Computed values

| Compound | Symmetry | Theory | Density [g/cc] | Average nearest-neighbor distance [Å] | a-axis lattice constant [Å] | Average of the 12 shortest interatomic distances from the La site [Å] |
|---|---|---|---|---|---|---|
| La2Rh6BC | Fm-3m, #225 | GGA-PBEsol | 10.22 | 2.261 | 8.420 | 2.977 |